ordered Rb0.5Na0.5SiH3 in No. 8 | HSE | theoretical min. direct gap 3.61 eV
TlLuTe2 in No. 166 | HSE | theoretical min. direct gap 2.07 eV
Sr2TiReO6 in No. 83 | r2SCAN+U | theoretical min. direct gap 1.29 eV
Rb2HfF6 in Cmcm | HSE | theoretical min. direct gap 9.07 eV
KNa2Sb in No. 225 | r²SCAN | theoretical min. direct gap 1.44 eV [experimental value: band gap 1.0 eV]
Al3RhO6 in No. 146 | HSE | theoretical min. direct gap 4.47 eV
NaGaSiS4 in I-4 | HSEsol | theoretical min. direct gap 4.84 eV | calculated density 2.55 g/cm³ | E_compound − E_competing phases 27 meV per atom
Li7Co2F11 in No. 2 | r2SCAN+rVV10 | theoretical min. direct gap 1.77 eV
Lu3Ga2B3O12 in Ia-3d | PBE0 | theoretical min. direct gap 5.57 eV | calculated density 7.92 g/cm³ | E_compound − E_competing phases 142 meV per atom
SrGa2Se4 in No. 9 | HSE | theoretical min. direct gap 3.07 eV
BaBeGe2Te6 in No. 1 | HSE | theoretical min. direct gap 1.46 eV
K2ZrO3 in C2/m | r2SCAN+rVV10 | theoretical min. direct gap 4.76 eV
DyOCl in R-3m | r2SCAN+rVV10 (remark: 4f levels left out) | theoretical min. direct gap 5.20 eV
MgFeF6 in No. 14 | r2SCAN+U | theoretical min. direct gap 0.82 eV
K2FeSe2 in No. 72 | r²SCAN | theoretical min. direct gap 1.34 eV
La2ReO6 in P21/c | r²SCAN | theoretical min. direct gap 0.37 eV